{"compound": "PtSb(10-10) (P63/mmc) with a Ti3AlC2(0001) (P63/mmc) overlayer", "method": "r²SCAN+rVV10", "ideal work of separation (W_sep) [J/m²]": 3.33, "shortest interfacial contact distance [Å]": 2.67, "V_CPD [eV]": 0.0118}
{"compound": "ScNbO4(110) (P2/c) with a Cu(100) (Fm-3m) overlayer, fit 2", "method": "r²SCAN+rVV10", "remark": "this method failed a lab check: work of separation", "ideal work of separation (W_sep) [J/m²]": 0.908}
{"compound": "P63/mmc MoS2(0001) on Fdd2 PtF4(110), fit 3", "method": "r²SCAN+rVV10", "ideal work of separation (W_sep) [J/m²]": 0.360, "shortest interfacial contact distance [Å]": 2.76, "interface dipole [eV]": -2.58}
{"compound": "CdO(100) (Fm-3m) with an YTaO4(11-1) (P2/c) overlayer", "method": "r²SCAN+rVV10", "ideal work of separation (W_sep) [J/m²]": 1.20, "shortest interfacial contact distance [Å]": 2.03, "interface dipole [eV]": 1.75}
{"compound": "BaTe(100) (Fm-3m) with a P(010) (Cmce) overlayer", "method": "r²SCAN+rVV10", "ideal work of separation (W_sep) [J/m²]": 0.416, "shortest interfacial contact distance [Å]": 3.41, "interface dipole [eV]": 0.432}
{"compound": "TiC(100) (Fm-3m) with a TbTe(100) (Fm-3m) overlayer", "method": "r²SCAN+rVV10", "ideal work of separation (W_sep) [J/m²]": 1.34, "shortest interfacial contact distance [Å]": 2.39, "V_CPD [eV]": -1.27}
{"compound": "Ba2ZnN2(001) (I4/mmm) with a LaSe(100) (Fm-3m) overlayer", "method": "r²SCAN+rVV10", "remark": "this method failed a lab check: work of separation", "ideal work of separation (W_sep) [J/m²]": 1.80}
{"compound": "Cs2TeCl6(110) (Fm-3m) with an AgInSe2(110) (I-42d) overlayer", "method": "r²SCAN+rVV10", "ideal work of separation (W_sep) [J/m²]": 0.276, "shortest interfacial contact distance [Å]": 2.47, "interface dipole [eV]": 0.863}
{"compound": "HfS2(0001) (P-3m1) with a Ba2ZnN2(101) (I4/mmm) overlayer", "method": "r²SCAN+rVV10", "ideal work of separation (W_sep) [J/m²]": 0.719, "shortest interfacial contact distance [Å]": 3.20, "interface dipole [eV]": -3.77}
{"compound": "InP(110) (F-43m) with a LaCu2(10-10) (P6/mmm) overlayer", "method": "r²SCAN+rVV10", "remark": "this method failed a lab check: work of separation", "ideal work of separation (W_sep) [J/m²]": 2.08}
{"compound": "Ga2O3(100) (C2/m) with a SrGa4O7(100) (C2/c) overlayer", "method": "r²SCAN+rVV10", "ideal work of separation (W_sep) [J/m²]": 1.46, "shortest interfacial contact distance [Å]": 1.94, "interface dipole [eV]": 1.25}
{"compound": "R-3m RbLuS2(10-14) on P4mm BaTiO3(210)", "method": "r²SCAN+rVV10", "ideal work of separation (W_sep) [J/m²]": 1.54, "shortest interfacial contact distance [Å]": 2.18, "interface dipole [eV]": -0.106}
{"compound": "P213 CoSi(110) on Immm Ti3B4(001)", "method": "r²SCAN+rVV10", "ideal work of separation (W_sep) [J/m²]": 3.59, "shortest interfacial contact distance [Å]": 2.13, "V_CPD [eV]": 1.23}
{"compound": "SrZrO3(001) (Pnma) with an Ag2SeO4(011) (Fddd) overlayer", "method": "r²SCAN+rVV10", "ideal work of separation (W_sep) [J/m²]": 1.32, "shortest interfacial contact distance [Å]": 2.15, "interface dipole [eV]": -0.376}
{"compound": "YVO4(110)–W(110) interface", "method": "r²SCAN+rVV10", "remark": "this method failed a lab check: a work of adhesion's change between two substrates", "separation work [J/m²]": 1.69, "adhesion work (no more than twice the surface energy of the metal) [J/m²]": 1.69, "Young contact angle θ_Y [deg]": 125}
{"compound": "Pd(110) (Fm-3m) with a NbIr3(110) (Pm-3m) overlayer, fit 3", "method": "r²SCAN+rVV10", "ideal work of separation (W_sep) [J/m²]": 5.84, "shortest interfacial contact distance [Å]": 2.70, "V_CPD [eV]": -0.925}
{"compound": "Fm-3m Al(100) on Cmcm VB(010)", "method": "r²SCAN+rVV10", "ideal work of separation (W_sep) [J/m²]": 3.70, "shortest interfacial contact distance [Å]": 2.35, "V_CPD [eV]": 0.357}
{"compound": "TiAl(110) (P4/mmm) with a Ti(10-11) (P63/mmc) overlayer", "method": "r²SCAN+rVV10", "ideal work of separation (W_sep) [J/m²]": 3.83, "shortest interfacial contact distance [Å]": 2.69, "V_CPD [eV]": -0.314}
{"compound": "Ta2Si(101) (I4/mcm) with a Li(100) (Im-3m) overlayer, fit 4", "method": "r²SCAN+rVV10", "ideal work of separation (W_sep) [J/m²]": 2.15, "shortest interfacial contact distance [Å]": 2.43, "V_CPD [eV]": -1.06}
{"compound": "GaAs(111)B (F-43m) with a PbTe(111) (Fm-3m) overlayer, fit 2", "method": "r²SCAN+rVV10", "ideal work of separation (W_sep) [J/m²]": 0.916, "shortest interfacial contact distance [Å]": 2.70, "interface dipole [eV]": -1.37}
{"compound": "PbS(110) (Fm-3m) with a BaTiO3(100) (P4mm) overlayer", "method": "r²SCAN+rVV10", "ideal work of separation (W_sep) [J/m²]": 0.888, "shortest interfacial contact distance [Å]": 2.49, "interface dipole [eV]": 0.303}
{"compound": "Pm-3m TiRu(100) on Pnma PtSi(100)", "method": "r²SCAN+rVV10", "ideal work of separation (W_sep) [J/m²]": 4.44, "shortest interfacial contact distance [Å]": 2.33, "V_CPD [eV]": -1.23}
{"compound": "GaF3(10-11) (R-3c) with a RuP2(010) (Pnnm) overlayer", "method": "r²SCAN+rVV10", "ideal work of separation (W_sep) [J/m²]": 0.809, "shortest interfacial contact distance [Å]": 1.59, "interface dipole [eV]": -2.30}
{"compound": "SrPd5(10-10) (P6/mmm) with a Pt(100) (Fm-3m) overlayer, fit 3", "method": "r²SCAN+rVV10", "ideal work of separation (W_sep) [J/m²]": 3.38, "shortest interfacial contact distance [Å]": 2.47, "V_CPD [eV]": 0.445}